Calculated properties

When ordered Cs$_{0.25}$K$_{0.75}$Br in No. 221 is calculated with PBE+D3 (remark: doubtful: it includes the strain energy of another functional's geometry), the enthalpy of mixing ΔH$_{mix}$ from the Fm$\bar{3}$m end members KBr and CsBr is 29.95 meV per atom.